{"compound": "GaInO4Zn", "space_group": "R3m, no. 160", "system": "substitutional Sn impurity at the In site, ordered structure, charge state +1, phonon-carrier scattering neglected, directionally averaged", "method": "HSE06 (partly with r2SCAN force constants) + T-matrix and Boltzmann transport", "remark": "the same calculation in r2SCAN missed its lab check on dopants that give free carriers; the defect's scattering is probably a little low; the real, disordered material conducts heat much less well", "lattice thermal conductivity at 300 K (1e17 defects/cm³) [W/(m K)]": 25.4, "lattice thermal conductivity at 300 K (1e18 defects/cm³) [W/(m K)]": 25.4, "lattice thermal conductivity at 300 K (1e19 defects/cm³) [W/(m K)]": 25.3, "lattice thermal conductivity at 300 K (1e20 defects/cm³) [W/(m K)]": 24.7, "lattice thermal conductivity at 300 K (1e21 defects/cm³) [W/(m K)]": 21.1}
{"compound": "a-SiO2 (4.1 OH/nm²)", "system": "reaction O-H* + HfCp2Cl2 → O-Hf(C5H5)2Cl* + HCl (HfCp2Cl2 = dichlorobis(cyclopentadienyl)hafnium) at a full inhibitor layer of acetic acid (bound by AcOH + OH* → C2H3O2* + H2O; 3.4 per nm²), less one molecule per cell,, slab cell with a surface area of 1.45 nm²", "method": "optB88-vdW//r2SCAN+rVV10", "remark": "not checked against measurements; an unconfirmed saddle; one patch of a glass that a learned potential made; the slab has a lower form", "transition-state energy (relative to the separated reactants) [eV]": -0.16, "activation barrier (from the adsorbed state) [eV]": 1.05, "shift of the transition-state energy by the inhibitor (inhibited less uninhibited surface, each at its best site) [eV]": 0.38}
{"compound": "gaseous TeS2", "system": "name: tellurium disulfide", "method": "r2SCAN-D4//ωB97X-D3(BJ)", "remark": "not checked against measurements", "vertical ionization energy [eV]": 9.29, "adiabatic ionization energy (the cation is rearranged) [eV]": 8.51, "vertical electron affinity [eV]": 2.45, "anion vertical detachment energy [eV]": 2.63}
{"compound": "amorphous Al2O3 with 7.2 F per nm²", "system": "ligand transfer F* + Si(CH3)4 → CH3* + SiF(CH3)3, which hands CH3 to a top Al atom (originally bonded to 2 O and 2 F), 1.11 nm² cell", "method": "rev-vdW-DF2//r2SCAN+rVV10", "remark": "r2SCAN+rVV10 missed its lab check on barriers; a higher saddle may lie on the way; one patch of a glass that a learned potential made; the surface is metastable, as it has a lower form", "activation barrier (from the adsorbed state) [eV]": 1.31, "transition-state energy (relative to the separated reactants) [eV]": 0.90, "reverse barrier (from the adsorbed products) [eV]": 0.98, "overall barrier (largest rise from any state to a later one, desorption included) [eV]": 1.31}